Q: What does ωB97M-V/C-PCM//B3LYP-D4 give for the aqueous cleavage of the Si-O bond of SiF3-OSi(OH)3 (a cluster model of SiO2) by H2PO4⁻ (3 further explicit waters, etchant at 1 mol/L, associative path) (remark: this method missed its lab check)?
A: The Gibbs free energy of the reactant complex relative to the separated reactants at 25 °C is -9.1 kJ mol⁻¹, the relative Gibbs energy of intermediate 1 (adduct, 25 °C, separated reactants = 0) is -36.3 kJ mol⁻¹, the ΔG(separated reactants → transition state 2) for forming the Si–O bond at 25 °C is -14.2 kJ mol⁻¹, the G_rel of intermediate 2 (adduct, 25 °C, reference: reactants at infinite separation) is -25.1 kJ mol⁻¹, the free energy of adduct intermediate IM3 with respect to the isolated reactants at 25 °C is -15.9 kJ mol⁻¹ and the Gibbs free energy of the fourth transition state (H transfer) relative to the separated reactants at 25 °C is 4.6 kJ mol⁻¹.

Q: What does ωB97M-V/C-PCM//B3LYP-D4 give for the aqueous oxidation of the Si-H bond of Si(OSiH3)(SiH3)2-H (a cluster model of silicon's native oxide) by peracetic acid (3 further explicit waters, etchant at 1 mol/L, multistep oxidation) (remark: this method missed its lab check)?
A: The Gibbs free energy of the reactant complex relative to the separated reactants at 25 °C is 34.2 kJ mol⁻¹, the Gibbs free energy of the first transition state (Si-O bond formation and 2 H transfers) relative to the separated reactants at 25 °C is 75.5 kJ mol⁻¹, the ΔGIM relative to the sum of the isolated reactants (adduct intermediate, T = 25 °C) is 66.5 kJ mol⁻¹, the Gibbs free energy of TS2 (H–O formation, Si–H and O–O cleavage, H transfer) relative to the separated reactants at 25 °C is 118.5 kJ mol⁻¹ and the Gibbs free energy of the product complex relative to the separated reactants at 25 °C is -409.5 kJ mol⁻¹.

Q: What does LC-ωPBE-D3(BJ)/SMD//B3LYP-D4 give for the B(OH)F-OSi(OH)₃ + H₃O⁺ acid hydrolysis reaction in water (B-O cleavage, borosilicate glass cluster model) (3 additional explicit H₂O, etchant at 1 mol L⁻¹, associative reaction path) (remark: this method missed its lab check; probably too high, as the hydronium must stay beside the bond)?
A: The Gibbs free energy of the reactant complex relative to the separated reactants at 25 °C is 29.3 kJ mol⁻¹, the ΔG of TS1 for B-O bond formation at 25 °C with respect to the separate reactants is 50.5 kJ mol⁻¹, the relative Gibbs energy of intermediate 1 (adduct, 25 °C, separated reactants = 0) is 30.0 kJ mol⁻¹, the Gibbs free energy of TS2 (2 H transfers) relative to the separated reactants at 25 °C is 49.0 kJ mol⁻¹, the G_rel of intermediate 2 (adduct, 25 °C, reference: reactants at infinite separation) is 45.5 kJ mol⁻¹ and the Gibbs free energy change from the isolated reactants to transition state 3 (boron–oxygen bond scission) at 25 °C is 61.0 kJ mol⁻¹.

Task: estimate the LC-ωPBE-D3(BJ)/SMD//B3LYP-D4 result for Si-O scission by H₃PO₄(aq) in Si(OH)₃-OGa(OH)₂(H₂O) (Ga silicate cluster) (3 additional explicit H₂O, etchant at 1 mol L⁻¹, associative reaction path) (remark: this method missed its lab check; includes the metal's uptake of water; the metal may hold too few waters; forms with a further bridge, which can be much lower, were left out).
Answer: Gibbs free energy of the reactant complex relative to the separated reactants at 25 °C -16.2 kJ mol⁻¹, Gibbs free energy of the first transition state (Si-O bond formation and 2 H transfers) relative to the separated reactants at 25 °C 39.6 kJ mol⁻¹, ΔGIM relative to the sum of the isolated reactants (adduct intermediate, T = 25 °C) 25.9 kJ mol⁻¹ and Gibbs free energy of the product complex relative to the separated reactants at 25 °C -6.7 kJ mol⁻¹

Task: estimate the LC-ωPBE-D3(BJ)/SMD//B3LYP-D4 result for the aqueous cleavage of the Si-O bond of Si(OH)3-OH by HF with acetic acid (3 further explicit waters, etchant at 1 mol/L, its parts already together, associative path) (remark: this method missed its lab check).
Answer: Gibbs free energy of the reactant complex relative to the separated reactants at 25 °C 21.4 kJ mol⁻¹, ΔG of TS1 for Si-F bond formation at 25 °C with respect to the separate reactants 51.2 kJ mol⁻¹, relative Gibbs energy of intermediate 1 (adduct, 25 °C, separated reactants = 0) 34.4 kJ mol⁻¹, G_rel of intermediate 2 (adduct, 25 °C, reference: reactants at infinite separation) 18.5 kJ mol⁻¹, free energy of adduct intermediate IM3 with respect to the isolated reactants at 25 °C 18.2 kJ mol⁻¹ and Gibbs free energy change from the isolated reactants to transition state 3 (silicon–oxygen bond scission) at 25 °C 25.9 kJ mol⁻¹

Q: What does r2SCAN-D4/SMD//B3LYP-D4 give for Si–N bond scission by aqueous HF/H₃PO₄ in the SiN_x model cluster Si(NHSiH₃)₂F-NHSiH₃ (associative reaction path, 1 M etchant as a preformed complex, 3 added explicit waters) (remark: this method missed its lab check)?
A: The Gibbs free energy of the reactant complex relative to the separated reactants at 25 °C is 13.2 kJ mol⁻¹, the first transition-state free energy with respect to infinitely separated reactants (silicon–fluorine bond formation and hydrogen transfer, 25 °C) is 34.8 kJ mol⁻¹, the relative Gibbs energy of intermediate 1 (adduct, 25 °C, separated reactants = 0) is -15.7 kJ mol⁻¹, the Gibbs free energy of TS2 (2 H transfers) relative to the separated reactants at 25 °C is -3.9 kJ mol⁻¹, the G_rel of intermediate 2 (adduct, 25 °C, reference: reactants at infinite separation) is -6.5 kJ mol⁻¹ and the free energy of the Si–O bond-forming transition state TS3 relative to the isolated reactants at 25 °C is 8.2 kJ mol⁻¹.

Q: What does DLPNO-CCSD(T)/CBS//B3LYP-D4 plus ωB97M-V/SMD solvation give for Ga–P bond cleavage in Ga(OH)₂(H₂O)-PH₂ (a cluster model of GaP) by OH⁻ in aqueous solution (no further explicit waters, etchant at 1 mol/L, hydrolysis) (remark: this method missed its lab check; includes the metal's uptake of water; the metal may hold too few waters; with so few waters the separated reactants lie too high, so the etchant seems too reactive)?
A: The Gibbs free energy of the reactant complex relative to the separated reactants at 25 °C is -95.9 kJ mol⁻¹, the ΔG‡ relative to separated reactants (Ga-O forming, Ga-P breaking, H transfer, 25 °C) is 3.9 kJ mol⁻¹ and the Gibbs free energy of the product complex relative to the separated reactants at 25 °C is -107.3 kJ mol⁻¹.

Task: estimate the ωB97M-V/SMD//B3LYP-D4 result for the aqueous cleavage of the Si-O bond of SiF3-OSi(OH)F2 (a cluster model of SiO2) by F⁻ (3 further explicit waters, etchant at 1 mol/L, associative path) (remark: this method missed its lab check).
Answer: Gibbs free energy of the reactant complex relative to the separated reactants at 25 °C 5.1 kJ mol⁻¹, relative Gibbs energy of intermediate 1 (adduct, 25 °C, separated reactants = 0) -37.4 kJ mol⁻¹, free energy of the second transition state (Si–F bond formation and hydrogen transfer) with respect to the isolated reactants at 25 °C 1.5 kJ mol⁻¹, G_rel of intermediate 2 (adduct, 25 °C, reference: reactants at infinite separation) -2.9 kJ mol⁻¹, free energy of adduct intermediate IM3 with respect to the isolated reactants at 25 °C -24.5 kJ mol⁻¹ and Gibbs free energy of the product complex relative to the separated reactants at 25 °C -44.6 kJ mol⁻¹

Task: estimate the ωB97M-V/SMD//B3LYP-D4 result for the aqueous cleavage of the In-P bond of In(OH)2(H2O)-PH2 (a cluster model of InP) by water (1 further explicit water, in pure water, hydrolysis) (remark: this method missed its lab check; includes the metal's uptake of water; the metal may hold too few waters).
Answer: Gibbs free energy of the reactant complex relative to the separated reactants at 25 °C 5.5 kJ mol⁻¹, Gibbs energy of the first transition state relative to the separated reactants (3 H transfers, 25 °C) 98.9 kJ/mol, ΔG(intermediate) vs. separated reactants (bond intact, no new ligand on the metal except H2O, 25 °C) 41.0 kJ mol⁻¹ and Gibbs free energy of the product complex relative to the separated reactants at 25 °C 47.9 kJ mol⁻¹

Q: What does DLPNO-CCSD(T)/CBS//B3LYP-D4 plus ωB97M-V/SMD solvation give for the Si-H cleavage reaction between the F⁻ anion and silicon in aqueous media (cluster model: Si(SiH₃)₂(OH)-H) (3 additional explicit H₂O, etchant at 1 mol L⁻¹, associative reaction path) (remark: this method missed its lab check)?
A: The Gibbs free energy of the reactant complex relative to the separated reactants at 25 °C is 23.9 kJ mol⁻¹, the ΔG of TS1 for Si-F bond formation at 25 °C with respect to the separate reactants is 50.7 kJ mol⁻¹, the ΔGIM relative to the sum of the isolated reactants (adduct intermediate, T = 25 °C) is 39.9 kJ mol⁻¹, the ΔG‡ of TS2 measured from the separated reactants at 25 °C (Si–H scission and 2 H transfers) is 94.1 kJ mol⁻¹ and the Gibbs free energy of the product complex relative to the separated reactants at 25 °C is -40.0 kJ mol⁻¹.

Task: estimate the LC-ωPBE-D3(BJ)/SMD//B3LYP-D4 result for the aqueous cleavage of the Ge-O bond of Ge(GeH3)3-OGeH3 (a cluster model of germanium's native oxide) by water (3 further explicit waters, in pure water, direct path with no adduct) (remark: this method missed its lab check).
Answer: Gibbs free energy of the reactant complex relative to the separated reactants at 25 °C 6.5 kJ mol⁻¹, Gibbs energy of activation Δ‡G at 25 °C referenced to the separated reactants (Ge–O bond making and breaking, 4 hydrogen transfers) 99.7 kJ mol⁻¹ and Gibbs free energy of the product complex relative to the separated reactants at 25 °C 19.0 kJ mol⁻¹

Q: What does DLPNO-CCSD(T)/CBS//B3LYP-D4 plus ωB97M-V/SMD solvation give for the aqueous cleavage of the Al-O bond of Al(OH)2(H2O)-OSi(OH)3 (a cluster model of a silicate of Al) by OH⁻ (3 further explicit waters, etchant at 1 mol/L) (remark: this method missed its lab check; includes the metal's uptake of water; the metal may hold too few waters; forms with a further bridge, which can be much lower, were left out)?
A: The Gibbs free energy of the reactant complex relative to the separated reactants at 25 °C is -71.0 kJ mol⁻¹ and the Gibbs free energy of the product complex relative to the separated reactants at 25 °C is -54.7 kJ mol⁻¹.

Task: estimate the DLPNO-CCSD(T)/CBS//B3LYP-D4 plus ωB97M-V/SMD solvation result for the aqueous-phase HOCl oxidation of the SiH(SiH₃)₂-SiH₃ cluster model of Si at its Si-Si bond (microsolvated by 3 additional waters, 1 mol/L etchant, concerted oxidation) (remark: this method missed its lab check).
Answer: Gibbs free energy of the reactant complex relative to the separated reactants at 25 °C 32.0 kJ mol⁻¹, Gibbs energy of the transition state relative to the separated reactants (2 Si-O bonds form, Si-Si breaks and O-Cl breaks, 25 °C) 112.4 kJ/mol and Gibbs free energy of the product complex relative to the separated reactants at 25 °C -375.5 kJ mol⁻¹

Q: What does PBE0-D3(BJ)/SMD//B3LYP-D4 give for the aqueous cleavage of the Si-Cl bond of Si(OSiH3)3-Cl (a cluster model of SiO2 with leftover Cl) by HF (3 further explicit waters, etchant at 1 mol/L, direct path with no adduct) (remark: this method missed its lab check)?
A: The Gibbs free energy of the reactant complex relative to the separated reactants at 25 °C is 37.9 kJ mol⁻¹, the ΔG‡ relative to separated reactants (Si-F forming, Si-Cl breaking, H transfer, 25 °C) is 58.3 kJ mol⁻¹ and the Gibbs free energy of the product complex relative to the separated reactants at 25 °C is -15.0 kJ mol⁻¹.

Q: What does ωB97M-V/C-PCM//B3LYP-D4 give for Si–O bond cleavage in Si(OSiH₃)₂(OCH₃)-OSiH₃ (a cluster model of SiO₂) by HF₂⁻ in aqueous solution (3 additional explicit H₂O, etchant at 1 mol L⁻¹, associative reaction path) (remark: this method missed its lab check)?
A: The Gibbs free energy of the reactant complex relative to the separated reactants at 25 °C is 31.8 kJ mol⁻¹, the ΔG of TS1 for Si-F bond formation at 25 °C with respect to the separate reactants is 56.5 kJ mol⁻¹, the ΔGIM relative to the sum of the isolated reactants (adduct intermediate, T = 25 °C) is 33.3 kJ mol⁻¹, the ΔG(TS2, Si–O cleavage + H transfer) vs. separated reactants at 25 °C is 63.3 kJ mol⁻¹ and the Gibbs free energy of the product complex relative to the separated reactants at 25 °C is 16.7 kJ mol⁻¹.

Q: What does ωB97M-V/SMD//B3LYP-D4 give for Ga-As bond oxidation in an aqueous medium with H₂O₂ as the oxidizing agent (GaAs represented by a Ga(OH)₂(H₂O)-AsH₂ cluster) (4 extra explicit H2O, [etchant] = 1 M, multistep oxidation pathway) (remark: this method missed its lab check; includes the metal's uptake of water; the metal may hold too few waters)?
A: The Gibbs free energy of the reactant complex relative to the separated reactants at 25 °C is -3.7 kJ mol⁻¹, the Gibbs energy of the first intermediate relative to the separated reactants (with the bond whole and no new group other than water on the metal after the oxidant has split, 25 °C) is -242.4 kJ/mol, the Gibbs free energy of TS2 (2 H transfers) relative to the separated reactants at 25 °C is -239.9 kJ mol⁻¹, the Gibbs energy of the second intermediate relative to the separated reactants (with the bond whole and no new group other than water on the metal after the oxidant has split, 25 °C) is -275.1 kJ/mol, the Gibbs energy of the third transition state relative to the separated reactants (Ga-O forms and Ga-As breaks, 25 °C) is -263.6 kJ/mol and the Gibbs free energy of the product complex relative to the separated reactants at 25 °C is -316.8 kJ mol⁻¹.

Task: estimate the ωB97M-V/C-PCM//B3LYP-D4 result for Ga–O bond cleavage in Ga(OH)F(H₂O)-OGa(OH)₂(H₂O) (a cluster model of Ga₂O₃) by HF₂⁻ in aqueous solution (explicit solvation by 3 further H2O, 1 mol dm⁻³ etchant, mechanism in which the metal first coordinates the new ligand) (remark: this method missed its lab check; includes the metal's uptake of water; the metal may hold too few waters; forms with a further bridge, which can be much lower, were left out).
Answer: Gibbs free energy of the reactant complex relative to the separated reactants at 25 °C -13.6 kJ mol⁻¹, ΔG of TS1 for Ga-F bond formation at 25 °C with respect to the separate reactants 7.4 kJ mol⁻¹, relative free energy ΔG of IM1 at 25 °C (bond still intact, new ligand other than water at the metal centre, separated reactants taken as zero) -55.1 kJ mol⁻¹, ΔG(separated reactants → transition state 2) for forming the Ga–F bond at 25 °C -35.3 kJ mol⁻¹, Gibbs energy of the 2nd intermediate with respect to the infinitely separated reactants at 25 °C (bond retained, new group other than water coordinated to the metal) -73.0 kJ mol⁻¹ and Gibbs free energy change from the isolated reactants to transition state 3 (gallium–oxygen bond scission) at 25 °C -36.9 kJ mol⁻¹

Task: estimate the DLPNO-CCSD(T)/CBS//B3LYP-D4 plus ωB97M-V/SMD solvation result for Si-O bond breaking by H2O in the water-solvated Si(OH)₃-OSi(OH)₃ cluster model of SiO₂ (3 additional explicit water molecules, pure water, associative mechanism) (remark: this method missed its lab check).
Answer: Gibbs free energy of the reactant complex relative to the separated reactants at 25 °C 4.4 kJ mol⁻¹, ΔGIM relative to the sum of the isolated reactants (adduct intermediate, T = 25 °C) 92.7 kJ mol⁻¹ and Gibbs free energy of the product complex relative to the separated reactants at 25 °C 18.4 kJ mol⁻¹

Q: What does ωB97M-V/C-PCM//B3LYP-D4 give for the cleavage of the Zr–O bond of the zirconium silicate cluster model Zr(OH)₃-OSi(OH)₃ by HF₂⁻ in water (explicit solvation by 3 further H2O, 1 mol dm⁻³ etchant, mechanism in which the metal first coordinates the new ligand) (remark: this method missed its lab check; includes the metal's uptake of water; the metal may hold too few waters; forms with a further bridge, which can be much lower, were left out)?
A: The Gibbs free energy of the reactant complex relative to the separated reactants at 25 °C is -65.1 kJ mol⁻¹, the ΔG of TS1 for Zr-F bond formation at 25 °C with respect to the separate reactants is -35.4 kJ mol⁻¹, the relative free energy ΔG of IM1 at 25 °C (bond still intact, new ligand other than water at the metal centre, separated reactants taken as zero) is -112.4 kJ mol⁻¹, the ΔG(separated reactants → transition state 2) for forming the Zr–F bond at 25 °C is -56.6 kJ mol⁻¹, the Gibbs energy of the 2nd intermediate with respect to the infinitely separated reactants at 25 °C (bond retained, new group other than water coordinated to the metal) is -140.4 kJ mol⁻¹ and the G(TS3, 2 H transfers) − ΣG(isolated reactants) at 25 °C is -98.4 kJ mol⁻¹.

Task: estimate the ωB97M-V/SMD//B3LYP-D4 result for the aqueous cleavage of the Si-O bond of Si(OH)3-OB(OH)2 (a cluster model of borosilicate glass) by F⁻ (3 further explicit waters, etchant at 1 mol/L, associative path) (remark: this method missed its lab check).
Answer: Gibbs free energy of the reactant complex relative to the separated reactants at 25 °C 8.8 kJ mol⁻¹, ΔG of TS1 for Si-F bond formation at 25 °C with respect to the separate reactants 34.0 kJ mol⁻¹, ΔGIM relative to the sum of the isolated reactants (adduct intermediate, T = 25 °C) 8.9 kJ mol⁻¹, G_rel(TS2) at 25 °C (Si–O bond rupture, isolated reactants = 0) 45.3 kJ mol⁻¹ and Gibbs free energy of the product complex relative to the separated reactants at 25 °C 16.7 kJ mol⁻¹

Q: What does PBE0-D3(BJ)/SMD//B3LYP-D4 give for H₃O⁺-promoted Si–N hydrolysis of the hydrogen-rich nitride or polysilazane cluster model SiH(NH₂)₂-NHSiH₃ in water (3 additional explicit H₂O, etchant at 1 mol L⁻¹, associative reaction path) (remark: this method missed its lab check)?
A: The Gibbs free energy of the reactant complex relative to the separated reactants at 25 °C is -20.8 kJ mol⁻¹, the ΔG of TS1 for Si-O bond formation at 25 °C with respect to the separate reactants is -0.6 kJ mol⁻¹, the relative Gibbs energy of intermediate 1 (adduct, 25 °C, separated reactants = 0) is -25.8 kJ mol⁻¹, the G_rel of intermediate 2 (adduct, 25 °C, reference: reactants at infinite separation) is -6.2 kJ mol⁻¹, the free energy of adduct intermediate IM3 with respect to the isolated reactants at 25 °C is -72.1 kJ mol⁻¹ and the relative Gibbs energy of TS4 (Si-O bond forming, 25 °C, separated reactants = 0) is -28.8 kJ mol⁻¹.

Q: What does LC-ωPBE-D3(BJ)/SMD//B3LYP-D4 give for the aqueous cleavage of the Ge-Ge bond of GeH2(GeH3)-GeH3 (a cluster model of germanium) by OH⁻ (3 further explicit waters, etchant at 1 mol/L, direct path with no adduct) (remark: this method missed its lab check)?
A: The Gibbs free energy of the reactant complex relative to the separated reactants at 25 °C is 33.4 kJ mol⁻¹, the G(intermediate) − G(separated reactants) at 25 °C (bond broken, new group on the center) is 102.3 kJ mol⁻¹, the Gibbs free energy of the second transition state (H transfer) relative to the separated reactants at 25 °C is 120.1 kJ mol⁻¹ and the Gibbs free energy of the product complex relative to the separated reactants at 25 °C is 38.2 kJ mol⁻¹.

Task: estimate the r2SCAN-D4/SMD//B3LYP-D4 result for the aqueous cleavage of the Ge-Si bond of Ge(SiH3)2F-SiH3 (a cluster model of SiGe) by OH⁻ (3 further explicit waters, etchant at 1 mol/L, associative path) (remark: this method missed its lab check).
Answer: Gibbs free energy of the reactant complex relative to the separated reactants at 25 °C 16.2 kJ mol⁻¹, Gibbs free energy of the first transition state (Ge-O bond formation and 2 H transfers) relative to the separated reactants at 25 °C 25.2 kJ mol⁻¹, relative Gibbs energy of intermediate 1 (adduct, 25 °C, separated reactants = 0) -12.0 kJ mol⁻¹, G_rel(TS2) at 25 °C (Ge–Si bond rupture, isolated reactants = 0) 108.6 kJ mol⁻¹, Gibbs free energy of the second intermediate (bond cleaved, new group on the central atom) relative to the separated reactants at 25 °C 81.4 kJ mol⁻¹ and ΔG(separated reactants → H-transfer TS3) at 25 °C 76.6 kJ mol⁻¹

Task: estimate the ωB97M-V/C-PCM//B3LYP-D4 result for the aqueous cleavage of the Si-N bond of Si(NH2)2(OH)-NHSiH3 (a cluster model of silicon nitride) by OH⁻ with N(CH3)4⁺ (3 further explicit waters, etchant at 1 mol/L, its parts already together, associative path) (remark: this method missed its lab check).
Answer: Gibbs free energy of the reactant complex relative to the separated reactants at 25 °C -4.5 kJ mol⁻¹, ΔG of TS1 for Si-O bond formation at 25 °C with respect to the separate reactants 47.4 kJ mol⁻¹, relative Gibbs energy of intermediate 1 (adduct, 25 °C, separated reactants = 0) 21.2 kJ mol⁻¹, Gibbs free energy of the second transition state (H transfer) relative to the separated reactants at 25 °C 55.5 kJ mol⁻¹, G_rel of intermediate 2 (adduct, 25 °C, reference: reactants at infinite separation) 47.7 kJ mol⁻¹ and Gibbs free energy change from the isolated reactants to transition state 3 (silicon–nitrogen bond scission) at 25 °C 52.0 kJ mol⁻¹

Q: What does LC-ωPBE-D3(BJ)/SMD//B3LYP-D4 give for the aqueous cleavage of the Ga-N bond of [Ga(OH)3-NH2]⁻ (a cluster model of GaN in an alkali) by OH⁻ (3 further explicit waters, etchant at 1 mol/L, hydrolysis) (remark: this method missed its lab check; continuum solvation is poor at so high a charge; includes the metal's uptake of water; the metal may hold too few waters)?
A: The Gibbs free energy of the reactant complex relative to the separated reactants at 25 °C is 15.4 kJ mol⁻¹, the Gibbs energy of activation Δ‡G from separated reactants (gallium–nitrogen bond cleavage, T = 25 °C) is 23.3 kJ mol⁻¹ and the Gibbs free energy of the product complex relative to the separated reactants at 25 °C is 4.8 kJ mol⁻¹.

Task: estimate the ωB97M-V/SMD//B3LYP-D4 result for Si–O bond cleavage in Si(OH)₂F-OSiH₃ (SiO₂ cluster model) by HF with acetic acid in aqueous solution (associative reaction path, 1 M etchant as a preformed complex, 3 added explicit waters) (remark: this method missed its lab check).
Answer: Gibbs free energy of the reactant complex relative to the separated reactants at 25 °C 21.8 kJ mol⁻¹, ΔG of TS1 for Si-F bond formation at 25 °C with respect to the separate reactants 42.2 kJ mol⁻¹, relative Gibbs energy of intermediate 1 (adduct, 25 °C, separated reactants = 0) 14.0 kJ mol⁻¹, Gibbs free energy of the second transition state (H transfer) relative to the separated reactants at 25 °C 29.7 kJ mol⁻¹, G_rel of intermediate 2 (adduct, 25 °C, reference: reactants at infinite separation) 28.6 kJ mol⁻¹ and Gibbs free energy change from the isolated reactants to transition state 3 (silicon–oxygen bond scission) at 25 °C 29.4 kJ mol⁻¹

Q: What does ωB97M-V/SMD//B3LYP-D4 give for the reaction SiH₂(OH)-Si(OH)₃ + HF₂⁻ (Si-Si cleavage, aqueous, Si cluster model) (3 additional explicit H₂O, etchant at 1 mol L⁻¹, associative reaction path) (remark: this method missed its lab check)?
A: The Gibbs free energy of the reactant complex relative to the separated reactants at 25 °C is 3.3 kJ mol⁻¹, the first transition-state free energy with respect to infinitely separated reactants (silicon–fluorine bond formation and hydrogen transfer, 25 °C) is 56.0 kJ mol⁻¹, the relative Gibbs energy of intermediate 1 (adduct, 25 °C, separated reactants = 0) is 0.1 kJ mol⁻¹, the ΔG(separated reactants → transition state 2) for forming the Si–F bond at 25 °C is 70.4 kJ mol⁻¹, the G_rel of intermediate 2 (adduct, 25 °C, reference: reactants at infinite separation) is 39.9 kJ mol⁻¹ and the Gibbs energy of the third transition state relative to the separated reactants (Si-Si breaks, 25 °C) is 73.0 kJ/mol.

Q: What does ωB97M-V/SMD//B3LYP-D4 give for the aqueous cleavage of the Si-O bond of Si(OH)3-OSiH3 (a cluster model of SiO2) by water (helped by acetic acid) (3 additional explicit H₂O, etchant at 1 mol L⁻¹, associative reaction path) (remark: this method missed its lab check)?
A: The Gibbs free energy of the reactant complex relative to the separated reactants at 25 °C is 10.2 kJ mol⁻¹, the ΔG of TS1 for Si-O bond formation at 25 °C with respect to the separate reactants is 58.4 kJ mol⁻¹, the relative Gibbs energy of intermediate 1 (adduct, 25 °C, separated reactants = 0) is 55.6 kJ mol⁻¹, the Gibbs free energy of the second transition state (H transfer) relative to the separated reactants at 25 °C is 78.3 kJ mol⁻¹, the G_rel of intermediate 2 (adduct, 25 °C, reference: reactants at infinite separation) is 77.4 kJ mol⁻¹ and the free energy of adduct intermediate IM3 with respect to the isolated reactants at 25 °C is 69.4 kJ mol⁻¹.

Q: What does PBE0-D3(BJ)/SMD//B3LYP-D4 give for the aqueous cleavage of the Si-N bond of Si(NH2)-NH at a corner of the cage Si4(NH)6, whose other corners bear H (a cluster model of silicon nitride) by water (3 additional explicit water molecules, pure water, associative mechanism) (remark: this method missed its lab check)?
A: The Gibbs free energy of the reactant complex relative to the separated reactants at 25 °C is -3.2 kJ mol⁻¹, the first transition-state free energy with respect to infinitely separated reactants (silicon–oxygen bond formation and hydrogen transfer, 25 °C) is 73.3 kJ mol⁻¹, the ΔGIM relative to the sum of the isolated reactants (adduct intermediate, T = 25 °C) is 28.9 kJ mol⁻¹, the G_rel(TS2) at 25 °C (Si–N bond rupture, isolated reactants = 0) is 39.0 kJ mol⁻¹ and the Gibbs free energy of the product complex relative to the separated reactants at 25 °C is -92.7 kJ mol⁻¹.

Q: What does PBE0-D3(BJ)/SMD//B3LYP-D4 give for the aqueous cleavage of the Si-Si bond of Si(OH)3-SiH3 (a cluster model of silicon) by OH⁻ (3 further explicit waters, etchant at 1 mol/L, associative path) (remark: this method missed its lab check)?
A: The Gibbs free energy of the reactant complex relative to the separated reactants at 25 °C is -17.8 kJ mol⁻¹, the first transition-state free energy with respect to infinitely separated reactants (silicon–oxygen bond formation and hydrogen transfer, 25 °C) is 36.2 kJ mol⁻¹, the relative Gibbs energy of intermediate 1 (adduct, 25 °C, separated reactants = 0) is 19.1 kJ mol⁻¹, the ΔG(TS2, Si–Si cleavage) vs. separated reactants at 25 °C is 23.5 kJ mol⁻¹, the Gibbs free energy of the second intermediate (bond cleaved, new group on the central atom) relative to the separated reactants at 25 °C is -20.6 kJ mol⁻¹ and the ΔG(separated reactants → H-transfer TS3) at 25 °C is -14.8 kJ mol⁻¹.

Task: estimate the ωB97M-V/C-PCM//B3LYP-D4 result for the aqueous cleavage of the Si-N bond of Si(NH2)3-NHSiH3 (a cluster model of silicon nitride) by OH⁻ (3 further explicit waters, etchant at 1 mol/L, associative path) (remark: this method missed its lab check).
Answer: Gibbs free energy of the reactant complex relative to the separated reactants at 25 °C 33.6 kJ mol⁻¹, ΔG of TS1 for Si-O bond formation at 25 °C with respect to the separate reactants 64.6 kJ mol⁻¹, relative Gibbs energy of intermediate 1 (adduct, 25 °C, separated reactants = 0) 45.7 kJ mol⁻¹, Gibbs free energy of the second transition state (H transfer) relative to the separated reactants at 25 °C 75.4 kJ mol⁻¹, G_rel of intermediate 2 (adduct, 25 °C, reference: reactants at infinite separation) 77.7 kJ mol⁻¹ and Gibbs free energy of the product complex relative to the separated reactants at 25 °C -4.6 kJ mol⁻¹

Task: estimate the LC-ωPBE-D3(BJ)/SMD//B3LYP-D4 result for the reaction Si(SiH₃)₂(OH)-SiH₃ + OH⁻ (Si-Si cleavage, aqueous, Si cluster model) (1 further explicit water, etchant at 1 mol/L, associative path) (remark: this method missed its lab check; with so few waters the separated reactants lie too high, so the etchant seems too reactive).
Answer: Gibbs free energy of the reactant complex relative to the separated reactants at 25 °C -33.3 kJ mol⁻¹, first transition-state free energy with respect to infinitely separated reactants (silicon–oxygen bond formation and hydrogen transfer, 25 °C) 26.3 kJ mol⁻¹, relative Gibbs energy of intermediate 1 (adduct, 25 °C, separated reactants = 0) -6.6 kJ mol⁻¹, ΔG(TS2, Si–Si cleavage) vs. separated reactants at 25 °C 14.6 kJ mol⁻¹, Gibbs free energy of the second intermediate (bond cleaved, new group on the central atom) relative to the separated reactants at 25 °C -5.1 kJ mol⁻¹ and ΔG(separated reactants → H-transfer TS3) at 25 °C 1.1 kJ mol⁻¹